Calculated properties

substitutional fluorine impurity (F_O) in amorphous InGaZnO$_{4}$ | DD-PBE0 (remark: a learned potential made the glass; not checked against measurements) | standard deviation over sites of the reaction energy of filling the O vacancy (from ½F2, charge +2 when empty and +1 when filled, Fermi level at the conduction band minimum): 0.41 eV
chlorine incorporated in place of oxygen in an amorphous Ga-Zn-O network (Ga-to-Zn ratio of 1 to 2) | DD-PBE0 (remark: a learned potential made the glass; not checked against measurements) | standard deviation over sites of the reaction energy of filling the O vacancy (from ½Cl2, charge 0 when empty and +1 when filled, Fermi level at the conduction band minimum): 0.13 eV | standard deviation over sites of the reaction energy of filling the O vacancy (from ½Cl2, charge +2 when empty and +1 when filled, Fermi level at the conduction band minimum): 0.38 eV